Calculated properties

monoclinic ordered K0.5Na0.5GeH3 in Pm / r2SCAN+D3(BJ)-ATM (remark: doubtful: the cell and its end members may not have kept one structure) / ΔE_mix vs. P21/m KGeH3 and P21/m NaGeH3: 14.71 meV/atom